AgCu8 (I4/mmm) (+0.8% biaxial strain in the (001) plane) was studied in BEEF-vdW, where its strain energy E$_{s}$ equals 0.297 meV per atom and its mean in-plane stress (negative in compression) equals 0.736 GPa. TaNbPt$_{2}$Pd$_{8}$ (C2/m) (+1.5% uniaxial strain parallel to [100]) was studied in CHGNet 0.3.0 (machine-learned potential), where its strain energy E$_{s}$ equals 0.608 meV per atom and its longitudinal stress in uniaxial tension (+) or compression (−) equals 0.844 GPa. In2Si2O7 (C2/m) (-1.6% uniaxial strain along [010]) was studied in PET-OMAD-S (machine-learned potential), where its strain energy E$_{s}$ equals 1.188 meV per atom and its longitudinal stress in uniaxial tension (+) or compression (−) equals -1.986 GPa. Al$_{3}$P$_{2}$Sb (I$\bar{4}$m2) (under biaxial strain of +2% in the (001) plane) was studied in DFT (LDA), where its strain energy E$_{s}$ equals 5.895 meV per atom and its mean in-plane stress (negative in compression) equals 2.087 GPa.